## ZrSnO4 [Cmmm, no. 65]
LDA results
volume: 12.1 Å³ per atom

## TiAl2N3 [Cmcm]
PBEsol results
volume: 10.3 Å³ per atom

## Au2PdIn3Sn6 [Cm, no. 8], (100)-plane biaxial strain: -0.75%
PBEsol results
volume: 24.8 Å³ per atom

## CoCdB2 [Amm2]
MACE-MPA-0 (machine-learned potential) results
volume: 11.3 Å³ per atom

## HgSiSb2 [R3m, no. 160], at 3 GPa
MACE-MPA-0 (machine-learned potential) results
volume: 30.3 Å³ per atom

## NbSbBr [P-6m2, no. 187], (0001)-plane biaxial strain: +1%
rev-vdW-DF2 results
volume: 23.8 Å³ per atom

## CdZnAsCl [R3m], at 2 GPa
PET-OMAD-S (machine-learned potential) results
volume: 24.0 Å³ per atom

## Cs4RhCuC4 [P-3m1, no. 164]
vdW-DF results
volume: 30.4 Å³ per atom

## MnFe5 [P-3m1, no. 164], (0001)-plane biaxial strain: -0.75%
MACE-MPA-0 (machine-learned potential) results
volume: 11.4 Å³ per atom

## PbGeO2 [Cm, no. 8]
LDA results
volume: 16.1 Å³ per atom

## BaSrZrTiO6 [F-43m, no. 216], (001)-plane biaxial strain: +1%
MACE-MPA-0 (machine-learned potential) results
volume: 14.0 Å³ per atom

## Fe2PdNiB4 [Pm]
MACE-MPA-0 (machine-learned potential) results
volume: 8.5 Å³ per atom